First-principles data

Crystal, Symmetry, System, Functional, Remark, Work function [eV]
hexagonal TaAu5, P-62m, "(10-10) slab, 8.5 Å thin film", HSE, -, 5.3
Y2Co2Zn, Immm, "(100) surface, 4.0 Å film", GGA-PBEsol, -, 3.2
tetragonal AgCu3, P4/mmm, "(1 1 0) slab, 5.7 Å thin film", r²SCAN, -, 4.5
hexagonal MgRh2, P63/mmc, "(10-10) slab, 4.4 Å thin film", rev-vdW-DF2, -, 4.4
rhombohedral SrCa2Mg2Ga2, R-3m, "(11-20) slab, 4.8 Å thin film", GGA-PBEsol, -, 3.0
hexagonal Sc3NiAl3Si2, P-62m, "(10-10) slab, 5.7 Å thin film", HSE, -, 3.7
monoclinic Pb5SnS6, C2/m, "(0 1 0) slab, 6.2 Å thin film", r²SCAN, doubtful, 3.7
La2SeSTe4, -, 2D sheet, HSE, doubtful, 5.0
monoclinic MgAu8Al2, C2/m, "(1 0 0) slab, 13.8 Å thin film", WC, -, 4.6
TaSiP, -, "(100)-oriented film, roughly 8 angstroms thick, using the ordered phase's crystallographic axes, outermost tantalum atoms replaced by niobium", mBEEF, -, 4.8
La8PtAu2, -, "(110) film, about 10 Å thick (on the ordered crystal's own axes), with Lu for the outermost La", HISS, -, 3.0
tetragonal Nb4AlB, P4/mcc, "(1 0 1) slab, 3.9 Å thin film", HSE12, -, 3.9
HfRhCuZn, F-43m, "(110) surface, 4.4 Å film", r2SCAN+SOC, -, 4.0
trigonal NbFe3Ga2, P-3m1, "(10-10) slab, 7.1 Å thin film", GGA-PBEsol, -, 4.1
chromium monogermanide (CrGe), -, "(10-10)-oriented film, t ≈ 12 Å, outermost Ge atoms replaced with Pb", GGA-PBEsol, -, 4.2
orthorhombic NbNiB2, Pnma, "(0 0 1) slab, 12.2 Å thin film", HSE12, -, 4.6